{"compound": "SmRu2", "space_group": "P63/mmc", "system": "(0001) surface, ending in Sm over 3 Ru", "method": "DFT-r2SCAN", "vacuum work function [eV]": 1.99}